r2SCAN meta-GGA gives monoclinic ScPd₈In₂ (#12) a Sc 3d orbital occupancy per atom of 1.6, an occupied Sc 3d band center relative to the Fermi level of -2.85 eV, a Pd 4d orbital occupancy per atom of 9.4, an occupied Pd 4d band center relative to the Fermi level of -2.80 eV, an In 5s orbital occupancy per atom of 1.1 and an occupied In 5s band center relative to the Fermi level of -6.40 eV.
r2SCAN meta-GGA gives Pr6Fe13Bi (I4/mcm) a Bi 6p orbital occupancy per atom of 3.7 and an occupied Bi 6p band center relative to the Fermi level of -2.72 eV.
r2SCAN meta-GGA gives monoclinic TlBa₂RuO₆ (#12) a Ru 4d orbital occupancy per atom of 5.6, a mean energy of the filled ruthenium 4d states measured from the valence band edge of -3.98 eV, an O 2p orbital occupancy per atom of 5.1 and a mean energy of the filled oxygen 2p states measured from the valence band edge of -2.42 eV.
r2SCAN+rVV10 gives K3BeCl5 (I4/mcm) a K 3p orbital occupancy per atom of 6.0, a mean energy of the filled potassium 3p states measured from the valence band edge of -11.44 eV, a Cl 3p orbital occupancy per atom of 5.6 and a mean energy of the filled chlorine 3p states measured from the valence band edge of -1.40 eV.
r2SCAN+rVV10 gives hexagonal Ba₂Mg₂As₂O (#194) an O 2p orbital occupancy per atom of 5.4 and a mean energy of the filled oxygen 2p states measured from the valence band edge of -2.95 eV.
r2SCAN meta-GGA gives monoclinic TlAgHfSeS₂ (#11) a Tl 6s orbital occupancy per atom of 1.9, a mean energy of the filled thallium 6s states measured from the valence band edge of -5.04 eV, a Tl 6p orbital occupancy per atom of 0.9, an Ag 4d orbital occupancy per atom of 9.8, a mean energy of the filled silver 4d states measured from the valence band edge of -4.43 eV and a Hf 5d orbital occupancy per atom of 2.6.
r2SCAN+rVV10 gives triclinic C₁₂H₉Ag₃As₂N₂O₁₂ (#2) an Ag 4d orbital occupancy per atom of 9.8, a mean energy of the filled silver 4d states measured from the valence band edge of -2.13 eV, a C 2p orbital occupancy per atom of 2.7, a mean energy of the filled carbon 2p states measured from the valence band edge of -5.90 eV, an As 4s orbital occupancy per atom of 0.6 and a mean energy of the filled arsenic 4s states measured from the valence band edge of -10.25 eV.
r2SCAN meta-GGA gives LaCuAuGa2 (Imm2) a La 5d orbital occupancy per atom of 2.2, an occupied La 5d band center relative to the Fermi level of -2.36 eV, a La 4f orbital occupancy per atom of 0.2, an occupied La 4f band center relative to the Fermi level of -1.83 eV, a Cu 3d orbital occupancy per atom of 9.7 and an occupied Cu 3d band center relative to the Fermi level of -3.02 eV.
r2SCAN+rVV10 predicts that monoclinic Tl₅USe₅ (#12) has a Tl 6s orbital occupancy per atom of 1.8, a mean energy of the filled thallium 6s states measured from the valence band edge of -4.55 eV, a Tl 6p orbital occupancy per atom of 1.0, a U 6d orbital occupancy per atom of 2.6, a U 5f orbital occupancy per atom of 2.8 and a mean energy of the filled uranium 5f states measured from the valence band edge of -0.75 eV.
r2SCAN meta-GGA predicts that hexagonal LaAuZn (#194) has a Zn 3d orbital occupancy per atom of 9.9 and an occupied Zn 3d band center relative to the Fermi level of -7.49 eV.
r2SCAN meta-GGA predicts that tetragonal Sc₈Ta (#139) has a Sc 3d orbital occupancy per atom of 1.9, an occupied Sc 3d band center relative to the Fermi level of -0.98 eV, a Ta 5d orbital occupancy per atom of 4.2 and an occupied Ta 5d band center relative to the Fermi level of -1.11 eV.
r2SCAN meta-GGA gives monoclinic HfFe₃Zn₉ (#12) a Hf 5d orbital occupancy per atom of 3.6, an occupied Hf 5d band center relative to the Fermi level of -2.17 eV, a Fe 3d orbital occupancy per atom of 6.9, an occupied Fe 3d band center relative to the Fermi level of -2.59 eV, a Zn 3d orbital occupancy per atom of 10 and an occupied Zn 3d band center relative to the Fermi level of -7.56 eV.
r2SCAN meta-GGA gives double perovskite Sr₂YOsO₆ an Y 4d orbital occupancy per atom of 1.3, a mean energy of the filled yttrium 4d states measured from the valence band edge of -3.96 eV, an Os 5d orbital occupancy per atom of 5.2, a mean energy of the filled osmium 5d states measured from the valence band edge of -4.49 eV, an O 2p orbital occupancy per atom of 5.1 and a mean energy of the filled oxygen 2p states measured from the valence band edge of -3.49 eV.
r2SCAN meta-GGA predicts that hexagonal Gd2O3 (P-3m1) has a Gd 5d orbital occupancy per atom of 1.2, a mean energy of the filled gadolinium 5d states measured from the valence band edge of -2.31 eV, a Gd 4f orbital occupancy per atom of 7.1, a mean energy of the filled gadolinium 4f states measured from the valence band edge of -2.16 eV, an O 2p orbital occupancy per atom of 4.9 and a mean energy of the filled oxygen 2p states measured from the valence band edge of -1.69 eV.
r2SCAN meta-GGA predicts that tetragonal double perovskite Sr₂CdWO₆ has a Cd 4d orbital occupancy per atom of 9.9, a mean energy of the filled cadmium 4d states measured from the valence band edge of -6.25 eV, a W 5d orbital occupancy per atom of 3.0, a mean energy of the filled tungsten 5d states measured from the valence band edge of -4.17 eV, an O 2p orbital occupancy per atom of 5.1 and a mean energy of the filled oxygen 2p states measured from the valence band edge of -2.11 eV.
r2SCAN meta-GGA predicts that monoclinic BaP₄O₁₁ (#14) has a Ba 5p orbital occupancy per atom of 5.9, a mean energy of the filled barium 5p states measured from the valence band edge of -9.36 eV, a P 3p orbital occupancy per atom of 1.1, a mean energy of the filled phosphorus 3p states measured from the valence band edge of -5.71 eV, an O 2p orbital occupancy per atom of 5.0 and a mean energy of the filled oxygen 2p states measured from the valence band edge of -2.84 eV.
r2SCAN meta-GGA predicts that HfRhPt2 (P4/mmm) has a Hf 5d orbital occupancy per atom of 2.9, an occupied Hf 5d band center relative to the Fermi level of -3.53 eV, a Rh 4d orbital occupancy per atom of 8.3, an occupied Rh 4d band center relative to the Fermi level of -2.54 eV, a Pt 5d orbital occupancy per atom of 8.9 and an occupied Pt 5d band center relative to the Fermi level of -3.79 eV.
r2SCAN meta-GGA predicts that orthorhombic WRu₂Ir (#63) has a W 5d orbital occupancy per atom of 4.8, an occupied W 5d band center relative to the Fermi level of -3.14 eV, a Ru 4d orbital occupancy per atom of 7.2, an occupied Ru 4d band center relative to the Fermi level of -2.98 eV, an Ir 5d orbital occupancy per atom of 7.8 and an occupied Ir 5d band center relative to the Fermi level of -3.60 eV.
r2SCAN+U gives monoclinic W₅O₁₁(PO₄)₂ (#4) a W 5d orbital occupancy per atom of 3.1, an occupied W 5d band center relative to the Fermi level of -6.46 eV, a P 3p orbital occupancy per atom of 1.0, an occupied P 3p band center relative to the Fermi level of -7.68 eV, an O 2p orbital occupancy per atom of 4.9 and an occupied O 2p band center relative to the Fermi level of -5.22 eV.
r2SCAN meta-GGA gives rhombohedral ZnAl₁₀O₁₆ (#160) a Zn 3d orbital occupancy per atom of 9.9, a mean energy of the filled zinc 3d states measured from the valence band edge of -3.81 eV, an Al 3p orbital occupancy per atom of 0.7, a mean energy of the filled aluminum 3p states measured from the valence band edge of -4.00 eV, an O 2p orbital occupancy per atom of 5.2 and a mean energy of the filled oxygen 2p states measured from the valence band edge of -2.90 eV.
r2SCAN meta-GGA gives LaRh4As3 (P4/mmm) a La 5d orbital occupancy per atom of 2.1, an occupied La 5d band center relative to the Fermi level of -2.95 eV, a La 4f orbital occupancy per atom of 0.2, an occupied La 4f band center relative to the Fermi level of -1.83 eV, a Rh 4d orbital occupancy per atom of 8.2 and an occupied Rh 4d band center relative to the Fermi level of -3.05 eV.
r2SCAN meta-GGA gives orthorhombic WIr₂Pt (#40) a W 5d orbital occupancy per atom of 4.8, an occupied W 5d band center relative to the Fermi level of -4.11 eV, an Ir 5d orbital occupancy per atom of 7.9, an occupied Ir 5d band center relative to the Fermi level of -4.09 eV, a Pt 5d orbital occupancy per atom of 8.8 and an occupied Pt 5d band center relative to the Fermi level of -4.77 eV.
r2SCAN meta-GGA predicts that trigonal Zn₃SnS₂F₆ (#164) has a S 3p orbital occupancy per atom of 5.1, a mean energy of the filled sulfur 3p states measured from the valence band edge of -0.93 eV, a F 2p orbital occupancy per atom of 5.7 and a mean energy of the filled fluorine 2p states measured from the valence band edge of -3.55 eV.
r2SCAN meta-GGA predicts that monoclinic Y₂Cu₂Ga₃ (#12) has a Ga 4p orbital occupancy per atom of 2.5 and an occupied Ga 4p band center relative to the Fermi level of -2.89 eV.